Calculated properties

* RbNa2Bi [Cmcm]: DFT (PBEsol) frequency of the lowest Γ-point optical mode (negative values denote imaginary frequencies) 18.05 1/cm
* Cd6Be2Se5Te3 [P3m1]: PET-OMAD-S (machine-learned potential) frequency of the lowest Γ-point optical mode (negative values denote imaginary frequencies) 16.65 1/cm
* Ni3AgCu2 [P3m1]: PBEsol+DMFT maximum long-time d-shell magnetic moment in the paramagnetic phase 0.346 Bohr magnetons, maximum equal-time d-shell moment 1.020 Bohr magnetons, quasiparticle mass enhancement 1/Z 2.393
* ScIrFeB2 [I-4m2]: HSE06 hybrid DFT frequency of the lowest Γ-point optical mode (negative values denote imaginary frequencies) 170.7 1/cm